r2SCAN predicts that O segregated at the Σ9 (221)[1-10] symmetric tilt grain boundary in bcc W (Γ = 1/0.90 atoms/nm²) (remark: this method missed its lab check) has a segregation energy from interstitial solution in bulk tungsten to the energetically most favourable site (negative if bound) of -3.54 eV.